When vacancy-compensated ZrO2:Al (space group Pca21, 12.5 at.% Al on a cation basis, 3.12% of O sites empty, dopants filling neighboring cation planes ⊥ c in turn) (stress-free, Zr28Al4O62 cell, single domain, axis 1 the long one and 3 along the polarization as counted from fluorite) is calculated with r2SCAN meta-GGA (remark: not checked against measurements; the polar phase is strongly distorted), the piezoelectric coefficient e33 is -0.94 C/m2, the piezoelectric coefficient e31 is -1.69 C/m2, the piezoelectric coefficient e32 is -1.51 C/m2, the piezoelectric coefficient e15 is -0.16 C/m2 and the piezoelectric coefficient e24 is 0.96 C/m2.